First-principles data

Formula  Symmetry  Case  Method  Remark  Result
InTeS  P21/c  -  PET-OMAD-S (machine-learned potential)  doubtful: it relaxed to a cell whose proportions differ from the given one's by over 8%  B$_{0}$ 38 GPa
As$_{2}$CsMg$_{3}$PZn  Pmm2, No. 25  (010) plane strained biaxially by -1.5%, remaining dimensions unchanged  r²SCAN+rVV10  -  energy at which optical absorption first reaches 10 per micrometre 2.743 eV; R(589 nm) 27.48 %; refractive index at a wavelength of 589 nm 3.197; 589 nm extinction coefficient 0.136; refractive index at a wavelength of 193 nm 1.211; 193 nm extinction coefficient 2.131
ilmenite-type ZnGeO3  R-3  +1.5% shear strain between [0001] and [1-100]  r2SCAN  doubtful  hole effective mass m$_{h}$* harmonically averaged over directions 2.192 m₀
F$_{5}$Fr$_{2}$Pt  P4/mmm, No. 123  -  PET-MAD-S 1.6 (machine-learned potential)  -  C$_{44}$ 13.57 GPa; Voigt-Reuss-Hill Poisson ratio ν$_{VRH}$ 0.275; longitudinal sound speed in the polycrystalline material 2.740 km/s; transverse sound velocity v$_{t}$ of the polycrystalline aggregate 1.526 km/s; Debye temperature (elastic) 179.2 K